PBEsol+DMFT predicts that a substitutional cobalt impurity at the copper site in stannite Cu2ZnGeS4 (site fraction 1/10) has a largest lasting moment of a d shell in the paramagnet of 1.895 μB and a largest instantaneous moment of a d shell of 1.983 μB.

WC predicts that CrMo2WPt4Pd4 (space group Pmm2) (remark: doubtful: it includes the strain energy of another functional's geometry) has an energy of mixing from MoWPt2Pd2 and CrMoPt2Pd2 in the Pmm2 structure of -6.803 meV/atom.

PBEsol predicts that a (110) film of Zr4NS (about 8 Å thick ({100} on the underlying tetragonal axes)) has a lattice constant a of 6.935 Å, a lattice constant b of 11.18 Å, a mean distance to the nearest neighbour of 2.246 Å and a height between the outermost atoms of 7.038 Å.

HSE06 predicts that a substitutional antimony impurity at the sulfur site (site 2 of 4) in Ag2ZnSiS4 (space group #7) (site fraction 1/16) has a computed widest gap near the Fermi level of 1.093 eV, a computed gap between filled and empty levels of 1.093 eV, a net spin moment of the cell of 1 μB and a largest spin moment on one atom of 0.261 μB. As measured, undoped Ag2ZnSiS4 (monoclinic, Pc) has a band gap of 3.28 eV (direct).

optB88-vdW gives a substitutional germanium impurity at the aluminum site (site 3 of 4) in Al4NP3 (space group #8) (site fraction 1/16) (remark: doubtful: it includes the strain energy of another functional's geometry) a substitution energy of 2.48 eV.

HSE06 gives MnPdCu4 (space group #216) a density of states within about 0.4 eV of the Fermi level of 0.286 states/eV per atom, a spin polarisation near the Fermi level of -7.11 % and a largest spin moment on one atom of 4.548 μB.

PBEsol predicts that a neutral C interstitial in Fe3Co4 (space group I4/mmm) (35-atom cell, Fe-rich) has a defect formation energy of 1.12 eV.

MACE-MPA-0 (machine-learned potential) gives Zn2TaNb3N8 (space group #166) an energy of formation of -0.68 eV per atom.